formula	space group	system	method	remark	result
Au₃Zn₁₃	Amm2	neutral N interstitial, 32-atom cell, Zn-rich	PET-MAD-S 1.6 (machine-learned potential)	-	ΔEf 1.1 eV
W₃TaNb₂Pt₆	C2/m	-	SCAN	doubtful: it includes the strain energy of another functional's geometry	alloy formation enthalpy from the Cmmm parent compounds WNbPt₂ and WTaPt₂ -0.919 meV/atom
SrCaZr₂N₄	Imma	-	MACE-MPA-0 (machine-learned potential)	-	maximum zone-centre phonon frequency ω_max of the modelled cell 624.4 1/cm
Hf₄NiGe₄	C2/m	(1 1 0) slab, 3.5 Å film	r²SCAN	-	E_surf 2.0 J m-2